Simulation summary

1. Si(110) with adsorbed H covering the rest of the surface, band of the bend of SiH bonded to Si (one mode per cell) at the reacting site after the step Si2H5* → SiH* + SiH4(g) (at two bonded surface atoms (Si-Si2H5 and Si-H)), 1.3 nm² surface cell: DFT-PBEsol (remark: the product may have lower forms) harmonic frequency 518 1/cm
2. AlHCl(a) → AlH(a) + Cl(a) on the Cu(111) facet: harmonic transition-state theory on RPBE//rev-vdW-DF2 log10 k_f(200 °C) in s⁻¹ 5.0, log10 k_f(300 °C) in s⁻¹ 6.3, log10 k_f(400 °C) in s⁻¹ 7.3, log₁₀(k_−1/s⁻¹), reverse step, per site with θ = 1 for each reacting adsorbate, T = 300 °C 12.0